Calculations on Co₂OsAl₃ (space group P-3m1, trigonal) with r2SCAN yield a Fermi velocity (RMS average) of 6.55 10⁵ m/s, a plasma frequency along the a axis of 4.73 eV, an ωp,b of 4.73 eV and a c-axis plasma energy ħω_p of 3.20 eV.
With r2SCAN, we obtain for CuScTi2S6 (space group P312) a shear modulus G of 32 GPa and a modulus of elasticity of 83 GPa.
With r2SCAN, we obtain for NiZn4 (space group Im-3m) a shear modulus G of 49 GPa and a modulus of elasticity of 125 GPa.
Calculations on the (11-24) surface plane of NdThNi₄ (space group P6/mmm, hexagonal) (NM calculation) with PBEsol yield an E_vac − EF of 3.5 eV.
With r2SCAN, we obtain for Tl₇Ru₈O₂₈ (space group R-3m, rhombohedral) a formation energy per atom of -1.0 eV atom⁻¹.
With r2SCAN, we obtain for lanthanum oxycyanamide (space group P-3m1, trigonal) a net spin moment of 0.0 Bohr magnetons per atom.
With r2SCAN+rVV10, we obtain for LaCuAs₂ (space group P4/nmm, tetragonal) a net spin moment of 0.0 Bohr magnetons per atom.
With r2SCAN+rVV10, we obtain for the (112) surface of LaSe2 (space group P21/c) a surface formation energy of 0.8 J/m2.
With DD-r2SCANH with spin-orbit coupling, we obtain for Hg9Zn11Se16S4 (space group I-4) a difference between the lowest direct and fundamental band gaps (E_dir − Eg) in DD-r2SCANH of 0.00 eV.
With r2SCAN+rVV10, we obtain for MgB36N36 (space group P-3m1) a net spin moment of 0.0 Bohr magnetons per atom.
Calculations on a Hᵢ center in Zr₂Ni₂InSb (space group P-4m2, tetragonal) with LDA yield a H binding energy (one added atom) of 0.08 eV, a relaxation volume of one H interstitial of 2.3 Å³ and a H-induced change in net cell magnetic moment (one atom added) of 0.00 μ_B.
With HSE06, we obtain for cadmium hydroxide fluoride (space group P2₁2₁2₁, orthorhombic) a calculated lowest direct bandgap of 3.88 eV and a calculated band gap in the presence of spin-orbit coupling of 3.79 eV.
With the study of adsorption in HSE06+D4 (starting from r2SCAN's structures), we obtain for the (100) surface plane of gallium iron oxide (space group C2/m, monoclinic) (slab: large) a NH₃ adsorption energy (HSE06+D4) of -0.83 eV.
With r2SCAN, we obtain for the (101) surface plane of MnGa₁₄SnAs₁₆ (space group I-42m, tetragonal) (remark: may be polar) a surface formation energy of 0.7 J/m2.
Calculations on interstitial Cu in CaNdAlTiO6 (space group Pc) with the study of a defect (r2SCAN, against HSE06's band edges) yield an energy of formation of the defect with the Fermi energy at the gap centre, in the growth limit that favours it of 3.99 eV and a copper interstitial defect formation energy relative to the pure element, with the Fermi level at midgap of 3.99 eV.
With r2SCAN, we obtain for ordered RhIn₀.₅Ga₀.₅ (space group P4/mmm, tetragonal) a bulk modulus B0 of 188 GPa.
Calculations on YMnFeO₄ (space group P2/m, monoclinic) with r2SCAN yield a net spin moment of 0.0 Bohr magnetons per atom.
With r2SCAN, we obtain for the (211) surface plane of ScNiCu₂ (space group Pmmn, orthorhombic) (NM calculation) an E_vac − EF of 3.9 eV.
Calculations on Ga2SiS2 (space group P-3m1) with r2SCAN+D4 yield a bulk modulus B0 of 38 GPa.
Calculations on Mg₈Hg₃ReTe₁₂ (space group P1, triclinic) with r2SCAN+rVV10 yield a net spin moment of 0.0 Bohr magnetons per atom.
Calculations on Fe2Pt (space group I4/mmm) with r2SCAN yield a volumetric mass density of 12.83 g/cc, a decomposition energy ΔEd (compound minus competing phases) of 51 meV atom⁻¹, an energy of cohesion of 5.20 eV atom⁻¹ and a Fermi-level density of states of 0.86 per eV per atom.
Calculations on HfW4Te8 (space group F-43m) with r2SCAN+rVV10 yield a volumetric mass density of 9.43 g/cc, a decomposition energy ΔEd (compound minus competing phases) of 277 meV atom⁻¹ and an energy of cohesion of 4.67 eV atom⁻¹.
Calculations on NbNF (space group P4/mmm, tetragonal) with r2SCAN+rVV10 yield a volumetric mass density of 5.78 g/cc, a decomposition energy ΔEd (compound minus competing phases) of 41 meV atom⁻¹, an energy of cohesion of 6.25 eV atom⁻¹ and a Fermi-level density of states of 0.34 per eV per atom.
Calculations on ordered Hg₀.₂₅Zn₀.₇₅Te (space group I-42m, tetragonal) with r2SCAN+rVV10 yield an average volume per atom of 30 Å³ per atom.